Computed values

Within r²SCAN, PbRuTeO6 (P312) is found to have a ΔE_f of -1.19 eV/atom. Within GGA-PBEsol, Ti₅Ru (P4/mmm) is found to have an electronic density of states near the Fermi level (within about 0.2 eV) of 1.374 states/eV per atom, a Hill shear modulus of 60.89 GPa, a VRH-averaged elastic modulus E of 159.3 GPa, an elastic constant C11 of 256.5 GPa, an elastic constant C12 of 78.87 GPa and an elastic constant C13 of 106.1 GPa. InGa₂P₃ (Imm2) was studied in r²SCAN, where its calculated direct band gap equals 1.704 eV. Within r²SCAN, Sc₃AlN₄ (Cmmm) is found to have a calculated E_gap of 0.67 eV. Cd2PtO4 (Pbam) was studied in MACE-MPA-0 (machine-learned potential), where its lowest zone-centre optic mode frequency (negative when imaginary) equals 64.28 cm^-1. InTi₅ (P6̄m2) (under 10 GPa) was studied in LDA, where its electronic density of states near the Fermi level (within about 0.2 eV) equals 0.962 states/eV per atom. CrTaAs₂ (P3̄m1) was studied in HSE, where its net spin moment equals 0.00 μ_B/atom. Within HSE, Ca₃W₂N₆ (I4/mmm) is found to have an average volume per atom of 13.5 Å3/atom. SrCuCl₄ (I4/mcm) was studied in TASK (remark: not the ground state), where its largest on-site spin moment equals 0.570 μ_B. Within r²SCANh, CsAgTe (P6₃/mmc) is found to have a calculated direct band gap of 1.411 eV. BiInO₃ (bismuth indate) (Pnma) was studied in r²SCAN+D4 (remark: doubtful: it includes the strain energy of another functional's geometry), where its ΔE_f equals -1.59 eV/atom. Mg2CdHg2Te5 (R3m) was studied in PET-MAD-S 1.6 (machine-learned potential), where its lowest zone-centre optic mode frequency (negative when imaginary) equals 16.76 cm^-1. Within LDA, KNbS₃ (Amm2) is found to have a ΔE_f of -1.11 eV/atom. LiAgSe (Cmme) was studied in BLYP+D3(BJ) (remark: doubtful: it relaxed to a cell whose proportions differ from the given one's by over 8%), where its calculated direct band gap equals 2.500 eV. Within GGA-PBEsol, Cu₃NbSeTe₃ (R3m) is found to have a hole effective mass m_h* harmonically averaged over directions of 0.360 mₑ, a Hill shear modulus of 24.71 GPa, a VRH-averaged elastic modulus E of 60.94 GPa, an elastic constant C11 of 76.19 GPa and an elastic constant C12 of 24.09 GPa. IrPtRu₂Ni₄Si₄ (I4mm) was studied in HSE, where its calculated E_gap equals 0.00 eV. Within GGA-PBEsol, Hg₄Se₃Te (R3m) (+2.4% isotropic strain within the (112̄0) plane) (remark: without LO-TO splitting) is found to have a highest Γ-point phonon frequency of 164 cm^-1. Within HISS, BaSrIr₄Ge₄ (Cmmm) (in the unit cell of SrCaIr₄Ge₄) is found to have a calculated E_gap of 0.00 eV. K₃TlIn₂I₆ (Cm) was studied in WC, where its ΔE_f equals -1.31 eV/atom. Within r²SCAN+SOC, Ti3Ru2Zn (P4/mmm) is found to have an average volume per atom of 14.7 Å3/atom. Sc3VN4 (Cmmm) was studied in PBEsol+SOC, where its calculated E_gap equals 0.00 eV. Li₄AuBr₅ (R3m) was studied in HSE, where its calculated E_gap equals 2.58 eV. Cu₂Ga₂SeTe₃ (C2) was studied in PET-OMat-S (machine-learned potential) (remark: without LO-TO splitting), where its highest Γ-point phonon frequency equals 207 cm^-1. Within LDA, YBiO₂I₂ (P4mm) is found to have a bulk modulus B_0 of 38 GPa. MoW₃ (P2/m) was studied in optB88-vdW, where its electronic density of states near the Fermi level (within about 0.2 eV) equals 0.510 states/eV per atom and its mean Fermi speed equals 7.304 10⁵ m/s. Within PET-OMat-S (machine-learned potential), GaAl₃N₄ (R3̄m) is found to have an average κ_L at room temperature of 15.29 W m⁻¹ K⁻¹, a lattice contribution to the thermal conductivity normal to the c axis at room temperature of 18.51 W m⁻¹ K⁻¹, a c-axis component of the lattice thermal conductivity tensor at room temperature of 8.851 W m⁻¹ K⁻¹ and a directionally averaged lattice thermal conductivity at room temperature without isotope scattering of 15.36 W m⁻¹ K⁻¹. CsMg₄SbBi₂ (P4/mmm) was studied in LDA (remark: doubtful), where its ε_s equals 17.0. Al₆P₅As (P4̄m2) was studied in r²SCAN, where its hole effective mass m_h* harmonically averaged over directions equals 0.386 mₑ. Zr₃Co₄Zn (R3̄m) was studied in GGA-PBEsol, where its electronic density of states near the Fermi level (within about 0.2 eV) equals 0.587 states/eV per atom, its spin polarization near the Fermi level equals 26.87 %, its Hill shear modulus equals 57.32 GPa, its VRH-averaged elastic modulus E equals 153.7 GPa, its elastic constant C11 equals 245.6 GPa and its elastic constant C12 equals 124.4 GPa. Within MGGAC, MgHfF₆ (Fm3̄m) (remark: doubtful) is found to have an effective mass of electrons of 5.91 mₑ. Within vdW-DF3-opt1, Cu7Te (Fm-3m) is found to have a ΔE_f of 0.19 eV/atom. Cd₃ZnSTe₃ (R3m) (-1.5% isotropic strain within the (112̄0) plane) was studied in GGA-PBEsol, where its lowest zone-centre optic mode frequency (negative when imaginary) equals 22.89 cm^-1.